DFT results

Crystal; Case; Functional; Remark; Result
otherwise H-covered Si(001) with a (2×1) reconstruction; reaction PH2C(CH3)3(g) → PHC(CH3)3* + H* (dissociative adsorption) at the two atoms of one dimer (bare Si and bare Si), surface supercell of 2.36 nm²; RPBE//r2SCAN+rVV10; r2SCAN+rVV10 missed its lab check on barriers; "transition-state energy relative to the adsorbed state 0.47 eV; ΔE‡ measured from the infinitely separated reactants -0.12 eV; ΔE‡_rev 1.38 eV"
pristine Mo(110); "reaction SiH3(NiPr2) → C6H16NSi* + H* (by C-H scission; SiH3(NiPr2) = (diisopropylamino)silane), supercell area of 1.12 nm²"; r2SCAN+rVV10; this method missed its lab check on barriers; "ΔE‡ (from the adsorbed state) 0.70 eV; transition-state level, with the zero of energy at the separated reactants -2.59 eV"
OH-covered amorphous SiO₂ (4.1 nm⁻²); etch step (*O)3Si(OH) + H2O(g) → (*O)2Si(OH)2 + *OH (H2O breaking the Si-O back bond), initial first coordination shell of one Si: four O neighbors at 1.60, 1.63, 1.64, 1.64 Å, in-plane cell area 1.45 nm²; RPBE//r2SCAN+rVV10; "r2SCAN+rVV10 missed its lab check on barriers; a higher saddle may lie on the way; one patch of a glass that a learned potential made; one site of one small amorphous model; the surface is metastable, as it has a lower form"; "ΔE‡ relative to the adsorbed state 1.65 eV; relative energy of the transition state, with the separated reactants as zero 1.41 eV; activation barrier in the reverse direction 2.01 eV"
otherwise H-covered 4H-SiC(0001); "reaction PH2* → PH* + H* (decomposition of an adsorbed fragment; the group's H moves to a surface Si atom that is two bonds from its site) at two neighbouring top atoms (Si-PH2 and bare Si), surface supercell of 0.98 nm²"; r2SCAN+rVV10; this method missed its lab check on barriers; "ΔE‡ 0.38 eV; ΔE‡_rev 0.70 eV"
bare monoclinic HfO2(-111); reaction AlMe3 → AlMe2* + Me* (dissociative adsorption), simulation cell of area 1.31 nm²; HSE06-D3(BJ)//r2SCAN+rVV10; r2SCAN+rVV10 missed its lab check on barriers; "transition-state energy above the adsorbed reactants 0.53 eV; energy of the activated complex with the isolated reactants taken as zero -1.96 eV; barrier ΔE‡ to the back reaction 0.36 eV"
H-covered Si(001)-2×1; "reaction Si3H8(g) + H* → Si2H5* + SiH4(g) (exchange with a surface group; the molecule's Si atom gives one of its own H atoms to the leaving group, and takes the surface's) at a surface Ge atom next to Si, surface supercell of 2.36 nm²"; RPBE//r2SCAN+rVV10; not checked against measurements; "transition-state energy relative to the adsorbed state 1.58 eV; ΔE‡ measured from the infinitely separated reactants 2.04 eV; reverse barrier height with respect to the products in their adsorbed state 1.89 eV; max(E_j − E_i) over all states i and later states j of the reaction path, including the desorbed state 2.04 eV"
Ir(111) with a terrace Cl density of 5.9 per nm²; etch step *IrCl3 + *Cl → IrCl4(g) (the Ir is an adatom, and takes Cl from the terrace), cell area 1.02 nm²; rev-vdW-DF2//r2SCAN+rVV10; not checked against measurements; "kinetic barrier 0.49 eV; energy barrier of the back reaction from the adsorbed products 0.04 eV"
H-covered Si(001)-2×1, with one P atom just under the site; reaction SiCl2(g) + H* → SiHCl2* (insertion in a surface bond) at a surface Si atom, surface supercell of 2.36 nm²; rev-vdW-DF2//r2SCAN+rVV10; "not checked against measurements; a barrierless path may exist; its electronic state is in doubt; other bonds change too"; "reaction barrier referenced to the starting point of the path 0.49 eV; ΔE‡ measured from the infinitely separated reactants -0.33 eV; ΔE‡_rev 1.37 eV"
amorphous Si₃N₄, surface groups: 4.3 NH₂/nm² + 4.3 NH/nm²; "reaction C5H9O2* + H* → C4H10 + CO2* at a full inhibitor layer of pivalic acid (bound by tBuCOOH + NH2* → C5H9O2* + NH3; 3.4 per nm²), supercell area of 1.16 nm²"; rev-vdW-DF2//r2SCAN+rVV10; "r2SCAN+rVV10 missed its lab check on layers' densities and losses; a higher saddle may lie on the way; an unconfirmed saddle; its edge-sharing tetrahedra may be unusually reactive; one patch of a glass that a learned potential made; the product isn't quite the equation's; the saddle may be that of another motion; the slab has a lower form"; energy barrier to reaction 4.12 eV
bare TiN(100); "reaction Mo(cht)(CO)3 → C10H7MoO3* + H* (by C-H scission, with the H going to the surface's N; Mo(cht)(CO)3 = tricarbonyl(cycloheptatriene)molybdenum), 1.16 nm² cell"; r2SCAN+rVV10; "this method missed its lab check on barriers; the adsorbed molecule has a nearly broken bond"; ΔE‡ (from the adsorbed state) 1.74 eV